Calculated properties

With r2SCAN meta-GGA, we obtain for sigma-9 (221)[1-10] symmetric tilt grain boundary in bcc Mo containing Mn (one solute atom per 0.89 nm²) (remark: not checked against measurements) a ΔE_seg,FS from substitutional bulk Mo, minimum-energy site on either fracture surface, negative if bound of -1.11 eV.